Calculated properties

crystal, space group, system, functional, remark, surface energy [J/m²]
MoNbSi, Pnma, "(001) surface plane, 8.0 Å slab", PBEsol, -, 2.66
BaPd₂Sr₂, Cmc2₁, "(100) surface plane, 8.9 Å slab", PBEsol, -, 0.64
CrGa₆La₂, Fm3̄m, "(110) surface plane, 6.3 Å slab", PET-OMat-S (machine-learned potential), not the ground state, 1.07
argentic fluoride, I4/mcm, "(101) surface plane, 8.6 Å slab", r2SCAN, -, 0.47
CuIrS₂, R3̄m, "(112̄0) surface plane, 10.7 Å slab", PBEsol, -, 1.07
O₄WZr, I4₁/amd, "(110) surface plane, 7.0 Å slab", HSE06, doubtful: it includes the strain energy of another functional's geometry, 1.12
CoNiSi, Pnma, "(001) surface, 10.5 Å film", PBEsol, -, 2.52
Pt6Cu5Al, Cmmm, "(010) surface, 5.9 Å film", HSE06, doubtful: it includes the strain energy of another functional's geometry, 1.82
Mn₃Ni₂, P4/mmm, "(001) surface plane, 7.6 Å slab", r2SCAN, -, 3.12
vacancy-ordered double perovskite rubidium hexaiodopalladate(IV), -, "(111) surface plane, 6.4 Å slab", SCAN+rVV10, doubtful: it includes the strain energy of another functional's geometry, 0.13
Cd₂MgTe₃, Cc, "(010) surface plane, 20.6 Å slab", PBEsol, -, 0.32
TaSn2, I4/mcm, "(101) surface, 6.5 Å film", PBEsol, "doubtful: the cells may differ in a second way, such as a distortion that only some of them made, so their differences needn't come from the stated change", 1.28
AuSb, Fm-3m, "(110) surface, 4.0 Å film", HSE06, doubtful: it includes the strain energy of another functional's geometry, 0.65
BeZnTe2, P3m1, "(11-20) surface, 6.2 Å film", PBEsol+D3(BJ), doubtful: it includes the strain energy of another functional's geometry, 0.61
PtTaZn₂, P4mm, "(110) surface plane, 6.0 Å slab", HSE06, doubtful: it includes the strain energy of another functional's geometry, 1.79
potassium silver trifluoride, Pnma, "(100) surface plane, 9.2 Å slab", HSE06, doubtful: it includes the strain energy of another functional's geometry, 0.10
GePtTe, P2₁3, "(001) surface plane, 15.6 Å slab", PET-OMat-S (machine-learned potential), -, 0.67
CuNiZr₂, P2₁/m, "(001) surface plane, 17.8 Å slab", LDA, doubtful: it includes the strain energy of another functional's geometry, 2.28
BPt₂, Fddd, "(010) surface plane, 6.4 Å slab", r2SCAN+SOC, doubtful: it includes the strain energy of another functional's geometry, 1.59
mu-Fe₆Ta₇, -, "(101̄1) surface plane, 8.4 Å slab", EAM (force field), -, 2.45
IrNaS₂, P3̄m1, "(101̄0) surface plane, 6.3 Å slab", HSE06, -, 0.93
MgHfZn, P4/nmm, "(100) surface, 8.0 Å film", HSE06, doubtful: it includes the strain energy of another functional's geometry, 1.39
Hf₃N₄Sc₂, P3̄m1, "(101̄1) surface plane, 10.8 Å slab", HSE06, doubtful: it includes the strain energy of another functional's geometry, 2.31
Rb2AgRhCl6, P-3m1, "(10-10) surface, 12.0 Å film", r2SCAN, -, 0.12
AgBr₆Cs₂Cu, I4/mmm, "(100) surface plane, 11.1 Å slab", r2SCAN, -, 0.18
Ga₄Mn₃, R3̄m, "(101̄1) surface plane, 3.5 Å slab", PBEsol, -, 1.59
Al₄NP₃, R3m, "(112̄0) surface plane, 3.7 Å slab", PBEsol, -, 0.54
Ga₂Mg, P6₃/mmc, "(0001) surface plane, 3.4 Å slab", HSE06, doubtful: it includes the strain energy of another functional's geometry, 1.52
trilithium arsenide, P6₃/mmc, "(0001) surface plane, 7.8 Å slab", rev-vdW-DF2, doubtful: it includes the strain energy of another functional's geometry, 0.55
LaSb₆Y₅, C2/m, "(010) surface plane, 19.6 Å slab", optPBE-vdW, doubtful: it includes the strain energy of another functional's geometry, 1.17
Hf2Se, P63/mmc, "(10-10) surface, 11.8 Å film", r2SCAN, -, 2.24
ZrTiAs, I4/mmm, "(100) surface, 3.7 Å film", MACE-MPA-0 (machine-learned potential), -, 1.68